Calculated properties

B3LYP-D4/C-PCM with 12 explicit outer waters gives [Hf(C2H4NO2)(C2H5NO2)(OH)(H2O)3]2+ in water (pentagonal bipyramidal, singlet, ligand bound by 1 amine N and 2 carboxyl O, protonated at amine N; ligand, in any protonation state: glycinate) a ⟨r(Hf–O_carboxyl)⟩ of 2.175 angstrom, an average distance from hafnium to the coordinated amino nitrogen of 2.351 angstrom, a mean hafnium–oxygen distance for coordinated OH⁻ of 1.949 angstrom, a mean Hf–O(water) bond distance of 2.249 angstrom, a total number of HBs donated to the outer solvating waters of 9 and a nHB accepted from outer-shell waters of 5.